Simulation summary

At the r²SCAN level, O6Pb4Ti (010) in No. 9 shows a surface energy of 0.36 J/m2.

At the r2SCAN+rVV10 level, AlIn3N4 (10-1) in No. 8 shows a surface energy of 1.75 J/m2.

At the r2SCAN+rVV10 level, Sb2Sc5 (010) in No. 63 shows a surface energy of 1.01 J/m2.

At the r²SCAN level, Al14Ca12O33 (130) in No. 82 shows a surface energy of 1.19 J/m2.

According to r²SCAN, Al8CeFe4 (111) in No. 139 has a surface energy of 1.73 J/m2.

At the r²SCAN level, the (110) surface of Ni4In in I4/m shows a surface energy of 1.80 J/m2.

At the r²SCAN level, the (112) surface of ZrNbPd6 in P4/mmm shows a surface energy of 1.48 J/m2.

At the r²SCAN level, the (012) surface of Lu7Y8CoO16(O2)8 in Cm shows a surface energy of 0.96 J/m2.

At the r²SCAN level, Ag12Ca2Ga5 (11-20) in No. 166 shows a surface energy of 0.85 J/m2.

According to r²SCAN, oxyapatite O25P6Sr10 (10-11) has a surface energy of 0.83 J/m2.

At the r²SCAN level, the (111) surface of UNi4Cu in F-43m shows a surface energy of 2.13 J/m2.

According to r²SCAN, Ni2Sc2Sn (100) in No. 127 (without spin polarization) has a surface energy of 1.54 J/m2.

According to GGA-PBEsol, tetragonal Si3V5 (321) has a surface energy of 2.82 J/m2.

According to r2SCAN+rVV10, Ce2CoSb4 (101) in No. 115 has a surface energy of 1.02 J/m2.

At the r2SCAN+rVV10 level, AlAsCdSe (11-20) in No. 160 shows a surface energy of 0.23 J/m2.

According to r2SCAN+rVV10, AgGaSe4Sn (110) in No. 82 has a surface energy of 0.63 J/m2.

At the r²SCAN level, C14 MgZn2 (10-13) shows a surface energy of 1.00 J/m2.

At the r²SCAN level, Ga7Rb (11-20) in No. 166 shows a surface energy of 0.67 J/m2.

According to r²SCAN, the (20-21) surface of WB4 in P63/mmc has a surface energy of 3.04 J/m2.

At the r²SCAN level, As16CuSn8Zn7 (114) in No. 82 shows a surface energy of 0.69 J/m2.

At the r²SCAN level, the (10-10) surface of LaAuO2 in P63/mmc shows a surface energy of 0.63 J/m2.

At the r2SCAN+U+rVV10 level, the (10-10) surface of 2H-YCuO2 in P63/mmc shows a surface energy of 1.03 J/m2.

According to r2SCAN+rVV10, Te3Tl2 (001) in No. 15 has a surface energy of 0.32 J/m2.

According to r²SCAN, Al4PdSi (01-12) in No. 166 has a surface energy of 1.06 J/m2.

According to r²SCAN, AgAu (0001) in No. 166 has a surface energy of 0.94 J/m2.

At the r²SCAN level, Cd15Mg8S24Si (10-1) in No. 1 shows a surface energy of 0.43 J/m2.

According to RPBE, GeNiSb (010) in No. 14 (without spin polarization) has a surface energy of 0.62 J/m2.

According to r²SCAN, V (110) in No. 229 has a surface energy of 2.65 J/m2. Experiment gives V (bcc, Im-3m) a mean surface energy of 2.5 J/m².

According to r²SCAN, NaCl-type BaPo (100) has a surface energy of 0.27 J/m2.

At the r²SCAN level, Ni7Ta3 (100) in No. 2 (without spin polarization) shows a surface energy of 2.76 J/m2.

According to r²SCAN, La2O7Pb2 (331) in No. 227 (remark: may be polar) has a surface energy of 1.16 J/m2.

At the r2SCAN+U+rVV10 level, Cu3Fe2MgO8 (11-20) in No. 166 shows a surface energy of 1.53 J/m2.